According to DFT (LDA), Ga3MgBa (F222) has a volume of 22.4 Å³/atom.

At the PBEsol+DMFT level, CsCl-type CoSi (Pm-3m) (-2.25% biaxial strain in the (001) plane, other dimensions held) shows a largest lasting moment of a d shell in the paramagnet of 0.237 μB, a largest instantaneous moment of a d shell of 1.298 μB and a mass enhancement of the quasiparticles of 1.420.

According to PBEsol+D3, BSi2Sb (I-42d) has a density of states within about 0.2 eV of the Fermi level of 0.078 states/eV per atom.

At the DFT-PBEsol level, Nb3WC3 (R3m) (remark: without LO-TO splitting) shows a top optical phonon of 684 cm-1.

According to HSE06+BSE, CdMgF4 (I41md) has a binding energy of the lowest direct exciton of 1.512 eV, an energy of the lowest bright exciton of 5.396 eV and a refractive index at 589 nm with excitons of 1.531.

According to WC, Sc2RuFe (P4/mmm) has a net moment of 0.30 μB/atom.

According to optB86b-vdW, La2Mn2O3S2 (I4/mmm) has a net moment of 0.00 μB/atom.

According to PBEsol+U, NiLuF6 (R-3) (at the lattice parameters of LuRhF6) has a net moment of 0.38 μB/atom.

At the DFT-PBEsol level, Al7P4Sb3 (R3) shows a computed band gap of 1.16 eV.

At the DFT-PBEsol level, SrCaSi (P42/mmc) shows a shear modulus (Hill average) of 18.83 GPa, a Young's modulus (Hill average) of 47.69 GPa, an elastic constant C11 of 60.40 GPa, an elastic constant C12 of 28.74 GPa, an elastic constant C13 of 13.81 GPa and an elastic constant C33 of 72.74 GPa.

According to HSE12, Au4Pd2La (I4/mmm) has a computed band gap of 0.00 eV.

According to DFT-HSE06, TaLa2KS4O2 (P-1) has a computed band gap of 2.41 eV.